First-principles data

PBEsol predicts that TbFe2B2 [I4/mmm] has a lowest optical phonon at the zone centre (negative if imaginary) of 140.5 cm⁻¹. PBEsol predicts that Al₄GaInP₆ [P3m1] (-1% isotropic strain within the (0001) plane) has an energy relative to the unstrained cell of 2.388 meV/atom and a mean in-plane stress, positive in tension of -1.829 GPa. PBEsol predicts that Sr₃Ba₃As₂PBr₃ [Cm] (remark: doubtful) has a mean electron effective mass of 0.44 m_e. TASK predicts that Zn₄Cd₂MgO₇ [Cm] (-0.5% isotropic strain within the (001) plane) has a computed smallest direct gap of 2.159 eV. HSE06 predicts that Ge2Sn4SiC [Amm2] (-0.8% uniaxial strain along [100]) has a lowest optical phonon at the zone centre (negative if imaginary) of 45.86 cm⁻¹. r2SCAN+D3(BJ) gives MoVS2Se2 [P3m1] a lowest optical phonon at the zone centre (negative if imaginary) of 28.59 cm⁻¹. PBEsol predicts that Ga₅In₂P₃As₄ [R3m] has a formation energy of -0.28 eV/atom. r2SCAN gives GaSn₂La₃ [P3̄m1] a volume of 30.1 Å³/atom. r2SCAN+rVV10 predicts that YZn2Al2 [Fmmm] has a density of states within about 0.4 eV of the Fermi level of 0.256 states/eV per atom. vdW-DF-cx gives AgYSr₂Se₄ [P2/m] (4 GPa) a volume of 25.2 Å³/atom. LDA gives Ca₂SCl₂ [P3̄m1] a computed smallest direct gap of 3.926 eV. SevenNet-l3i5 (machine-learned potential) gives GeIrF₆ [R3̄] a volume of 15.5 Å³/atom.